Simulation summary

formula & symmetry & system & functional & remark & result \\
\hline
PdIn$_{2}$ & Fddd, No. 70 & (010) surface, 7.4 Å thick & HSE & - & average DOS within approximately ±0.2 eV of the Fermi level 0.339 states/eV per atom \\
WPd$_{2}$Ag & P4/mmm, No. 123 & (110) surface, 5.9 Å thick & r²SCAN & - & average DOS within approximately ±0.2 eV of the Fermi level 0.481 states/eV per atom \\
Sc$_{6}$Ir$_{5}$Pt & Cmmm, No. 65 & (010) surface, 13.3 Å thick & HISS & - & average DOS within approximately ±0.2 eV of the Fermi level 0.494 states/eV per atom \\
TaGa$_{2}$Al & I4/mmm, No. 139 & (100) surface, 15.2 Å thick & optB88-vdW & - & average DOS within approximately ±0.2 eV of the Fermi level 0.371 states/eV per atom \\
Zr2PdAl2 & P4/mbm & (100) surface, 9.7 Å film & HSE12 & - & average DOS within approximately ±0.2 eV of the Fermi level 0.244 states/eV per atom \\
Ta$_{4}$Rh & I4/m, No. 87 & (110) surface, 5.0 Å thick & MS1 & - & average DOS within approximately ±0.2 eV of the Fermi level 1.468 states/eV per atom \\
Ag3SeF2 & Immm & (010) surface, 5.2 Å film & HSE & - & average DOS within approximately ±0.2 eV of the Fermi level 0.185 states/eV per atom \\
Ca$_{2}$Rh$_{6}$B & Fm$\bar{3}$m, No. 225 & (111) surface, 9.3 Å thick & HSE & - & average DOS within approximately ±0.2 eV of the Fermi level 0.474 states/eV per atom \\
Pt3Sb2 & Ibam & (110) surface, 11.1 Å film & r2SCAN+D3(BJ) & - & average DOS within approximately ±0.2 eV of the Fermi level 0.415 states/eV per atom \\
MnFe$_{2}$Pt & I4/mmm, No. 139 & (100) surface, 3.6 Å thick & PBEsol+SOC & not the ground state & average DOS within approximately ±0.2 eV of the Fermi level 1.024 states/eV per atom; highest spin moment of any atom 3.877 Bohr magnetons; max. abs. orbital moment on a single atom 0.093 Bohr magnetons \\
CoCu4Al5 & C2/m & (010) surface, 6.0 Å film & HISS & - & average DOS within approximately ±0.2 eV of the Fermi level 0.322 states/eV per atom \\
Nb$_{2}$IrAl$_{3}$ & P6$_{3}$/mmc, No. 194 & (10$\bar{1}$0) surface, 4.5 Å thick & HSE & doubtful & average DOS within approximately ±0.2 eV of the Fermi level 0.793 states/eV per atom \\
PdNi$_{2}$Ge$_{2}$ & Pm, No. 6 & (010) surface, 9.2 Å thick & BLYP & - & average DOS within approximately ±0.2 eV of the Fermi level 0.561 states/eV per atom \\
Sc2N & I41/amd & - & r2SCAN+rVV10 & - & average DOS within approximately ±0.2 eV of the Fermi level 0.932 states/eV per atom \\
Hf$_{2}$TaNi & P4/mmm, No. 123 & (110) surface, 13.2 Å thick & GGA-PBEsol & - & average DOS within approximately ±0.2 eV of the Fermi level 0.935 states/eV per atom \\
VMnFeCo & F$\bar{4}$3m, No. 216 & (110) surface, 8.0 Å thick & r²SCAN & doubtful & average DOS within approximately ±0.2 eV of the Fermi level 0.564 states/eV per atom; spin polarization near E$_{F}$ -5.88 %; highest spin moment of any atom 3.621 Bohr magnetons \\